Within DFT-LDA, ThCr$_2$Si$_2$C(001) (No. 123) (no spin) is found to have a surface energy of 2.15 J/m^2.